HSE06//r2SCAN+rVV10 gives Si(111), with one H on each top Si atom, after adsorbing 3.5 HF per nm² (1.15 nm² cell) (remark: a rebuilt layer, which a real surface needn't reach; r2SCAN+rVV10 missed its lab check on level shifts) a VBM position of the slab on the absolute vacuum scale of -5.74 eV and a lowest empty electronic level of the slab, measured from vacuum of -3.90 eV. r2SCAN+rVV10 predicts that the etch step (*O)3Zr(OH) + HF(g) + H2O(g) → (*O)3ZrF + H2O(g) + H2O(g) (HF replacing OH, with H2O as the proton's relay; Zr in place of the reacting Si atom) on α-cristobalite SiO2(101) surface with 4.9 single silanols/nm² (cell area 1.63 nm²) has a pre-reaction highest occupied energy level of the slab with respect to vacuum of -8.20 eV, a lowest unoccupied level of the slab relative to the vacuum level before reaction of -1.87 eV, a slab HOMO energy vs. vacuum after reaction, with any gas-phase product removed of -8.23 eV and a lowest unoccupied energy level of the slab relative to vacuum after the reaction step and removal of any gaseous product of -1.77 eV.